First-principles data

Task: estimate the RPBE//rev-vdW-DF2 result for the reaction Ir(EtCp)(chd)* + O* → Ir(cyclo[C(CH2CH2)CHCHCHCH])(chd)* + OH* on Ir(100) (chd: 1,3-cyclohexadiene) (remark: this method puts whole depositions too far uphill; an adsorbed state has a lower form, perhaps behind a barrier; an adsorbate's ring lies on the surface, and has nearly left its metal).
Answer: ΔE<sub>rxn</sub> (species adsorbed separately) -2.49 eV

Q: What does r2SCAN+rVV10 give for GaN(0001), with NH2 on three in four of the top Ga atoms and NH3 on the rest, after adsorbing 1.9 HCl per nm² (1.05 nm² cell) (remark: a rebuilt layer, which a real surface needn't reach; from a provisional projection; the polar slab has an unscreened field)?
A: The mean ICOHP per H-N bond, added H with 1 N neighbors is -9.40 eV and the mean hydrogen–nitrogen bond order (ICOBI) for added hydrogen bound to 1 N is 0.84.

Task: estimate the HSE06 on r2SCAN geometries result for an O atom (bonded to 1 Ga and 2 Zn; 3.37 Å from the defect) at an O vacancy holding two H (charge 0; as two H on metals; the missing O was bonded to 2 In and 1 Ga; nearest metals Ga at 1.8 Å, In at 2.1 Å, In at 2.5 Å, Ga at 3.0 Å and Zn at 3.0 Å) in amorphous In-Ga-Zn-O (In:Ga:Zn = 2:3:1) (remark: such values missed their lab check; a learned potential made the glass).
Answer: ¹⁷O QCC (C_Q) 4.77 MHz

Q: What does r2SCAN on HSE06 geometries give for B on the C site complexed with Ga on the Si site in 4H-SiC in P6<sub>3</sub>mc, no. 186 (4H polytype, charge -1, spin 1/2, on the hexagonal site of Si and the quasi-cubic site of C, about Cs symmetry, nucleus: B with 3 Si at 1.91 Å and 1 Ga at 2.12 Å, part of the defect and with the most spin)?
A: The nuclear quadrupole coupling constant of ¹¹B is 2.43 MHz and the Voronoi spin population of the atom is 0.413 electrons.

Q: What does PBE0-D3(BJ)//ωB97X-D3(BJ) give for the gas-phase dissociative ionization e⁻ + Co(CO)2(NO)(NCMe) → Co(CO)2(NCMe)⁺ (rearranged) + NO + 2 e⁻ (NCMe: acetonitrile) (remark: not checked against measurements)?
A: The thermodynamic threshold (T = 0 K) is 7.60 eV.

Task: estimate the r2SCAN+rVV10//rev-vdW-DF2 result for the dissociation of adsorbed Al(C<sub>2</sub>H<sub>5</sub>)F<sub>2</sub> into adsorbed Al(C<sub>2</sub>H<sub>5</sub>)F and F on the Al/Ru-terminated RuAl(110) surface (remark: this method puts whole depositions too far uphill; the slab's lower magnetic state isn't used).
Answer: ΔE<sub>rxn</sub> (species adsorbed separately) 0.64 eV

Task: estimate the HSE06 (relaxed in HSE06) result for H interstitial in amorphous In-Si-O (In:Si = 5:1) (E<sub>F</sub> at CBM, ½H<sub>2</sub> as reference state, 155-atom structure no. 6) (remark: a learned potential made the glass; the activation energy is too high, to judge by measurements on In-Ga-Zn oxides).
Answer: combined formation (lowest) and long-range migration energy, E<sub>f</sub> + E<sub>b</sub>, in the +1 charge state 0.18 eV

Task: estimate the r2SCAN+rVV10//rev-vdW-DF2 result for cyclo[CCHCH(O)CHCH]* + * → cyclo[CCCHCH(O)CH]* + H* over Rh(100) (remark: the same calculation in rev-vdW-DF2 missed its lab check).
Answer: transition-state energy relative to the adsorbed reactant 0.59 eV